First-principles data

Compound, Symmetry, Case, Method, Remark, Isotropic hyperfine coupling constant of ¹⁷⁷Hf [MHz], Dipolar ¹⁷⁷Hf hyperfine coupling constant T (A∥ = a_iso + 2T) [MHz]
monoclinic hafnium dioxide, P2₁/c, "aluminum–tungsten complex (Al_Hf–W_Hf), charge 0, spin 1/2, about C1 symmetry, nucleus: Hf with 7 O at 2.02 to 2.24 Å, 3.38 Å from the atom with the most spin", PBEsol on HSE06 geometries, hardly checked against measurements for such a metal; the isotropic part lacks core polarization, 34.1, 1.20